DFT results

* γ-Nb4N3 (I4/mmm), Cd substituting for Nb (5-fold site), 1 in 20: PBEsol D(E) averaged from about 0.4 eV below to about 0.4 eV above EF 0.404 states/eV per atom
* LaYbSe2S (Cmc21): PBEsol cell volume per atom 25 A^3/atom
* S₇SeSn₃Ta (P3m1, #156): r2SCAN+D3(BJ)-ATM D(E) averaged from about 0.4 eV below to about 0.4 eV above EF 0.190 states/eV per atom
* La₅P₄Sb (C2/m, #12): PBEsol cell parameter a 14.25 Å, b 4.276 Å, lattice parameter c 10.55 Å, volumetric mass density 5.585 g/cm^3, average distance from each atom to its closest neighbor 2.979 Å, angle β between the conventional lattice vectors a and c 119.6 degrees
* GaInTe₂, Pb dopant on an In site in a sheet, 1 of 9 replaced: HISS (remark: doubtful) IP 4.8 eV
* Ru₂ScZr (Fm-3m, #225), neutral Zr vacancy, calculated in a cell of 32 atoms: r2SCAN D(E) averaged from about 0.4 eV below to about 0.4 eV above EF 0.640 states/eV per atom
* GaSe, S substituting for Se (site 1 of 3) in a sheet, 1 in 18: HSEsol CBM depth below vacuum 3.4 eV
* CdSSe₄Zn₄ (I-4m2, #119), (100) face, 6.0 Å thick: HSE12 calculated minimum direct band gap 2.875 eV